{"compound": "TlV3O6(SeO3)2", "space_group": "P63", "method": "r²SCAN", "CBM effective mass [m0]": 11.00}
{"compound": "monoclinic NpSrRb2O4", "space_group": "P2/m, monoclinic", "method": "r²SCAN", "CBM effective mass [m0]": 15.00}
{"compound": "C18H32N8O6PtS4", "space_group": "P-1", "method": "r2SCAN+rVV10", "CBM effective mass [m0]": 49.00}
{"compound": "monoclinic Sr6Si2O", "space_group": "P21/c, monoclinic", "method": "r²SCAN", "CBM effective mass [m0]": 1.20}
{"compound": "MgNiI4", "space_group": "P2/m", "method": "r2SCAN+U+rVV10", "CBM effective mass [m0]": 4.70}
{"compound": "trigonal SrTlNaF6", "space_group": "P-31c, trigonal", "method": "r²SCAN", "CBM effective mass [m0]": 0.88}
{"compound": "tetragonal In2MgTe4", "space_group": "P-42m, tetragonal", "method": "r2SCAN+rVV10", "CBM effective mass [m0]": 0.18}
{"compound": "tetragonal Al2MnTe4", "space_group": "P-42m, tetragonal", "method": "r2SCAN+rVV10", "CBM effective mass [m0]": 0.67}
{"compound": "LiFeMoO4Cl", "space_group": "P21/m", "method": "r2SCAN+U", "CBM effective mass [m0]": 3.70}
{"compound": "tetragonal ZrPbO4", "space_group": "I41/a, tetragonal", "method": "r²SCAN", "CBM effective mass [m0]": 0.45}
{"compound": "orthorhombic HgNaAs", "space_group": "Fddd, orthorhombic", "method": "r2SCAN+rVV10", "CBM effective mass [m0]": 0.37}
{"compound": "In2SbP", "space_group": "I-42d", "method": "r2SCAN+rVV10", "CBM effective mass [m0]": 0.04}
{"compound": "RbHg2GaF8", "space_group": "P-1", "method": "r²SCAN", "CBM effective mass [m0]": 0.60}
{"compound": "monoclinic AgLaBr4", "space_group": "C2/m, monoclinic", "method": "r2SCAN+rVV10", "CBM effective mass [m0]": 2.50}
{"compound": "tetragonal AlGaBaSe4", "space_group": "P4/nbm, tetragonal", "method": "r2SCAN+rVV10", "CBM effective mass [m0]": 0.34}
{"compound": "BiAlBr6", "space_group": "P-1", "method": "r2SCAN+rVV10", "CBM effective mass [m0]": 0.95}
{"compound": "orthorhombic SnP4O11", "space_group": "Cmce, orthorhombic", "method": "r²SCAN", "CBM effective mass [m0]": 0.83}
{"compound": "Rb2Cu2ZrTe4", "space_group": "C222", "method": "r2SCAN+rVV10", "CBM effective mass [m0]": 0.65}
{"compound": "NaNb2O4(AsO4)", "space_group": "P21/c", "method": "r²SCAN", "CBM effective mass [m0]": 5.20}
{"compound": "cubic InRhNbLi", "space_group": "F-43m, cubic", "method": "r²SCAN", "CBM effective mass [m0]": 0.39}
{"compound": "orthorhombic SnCa2Se4", "space_group": "Cmmm, orthorhombic", "method": "r2SCAN+rVV10", "CBM effective mass [m0]": 0.30}
{"compound": "monoclinic HgPbTl2Br4", "space_group": "C2/m, monoclinic", "method": "r2SCAN+rVV10", "CBM effective mass [m0]": 0.34}
{"compound": "tetragonal Ag6SiO8S", "space_group": "I41/amd, tetragonal", "method": "HSE06 + SOC", "CBM effective mass [m0]": 0.64}
{"compound": "Fr2LiPmI6", "space_group": "Fm-3m", "method": "r2SCAN+rVV10", "CBM effective mass [m0]": 1.20}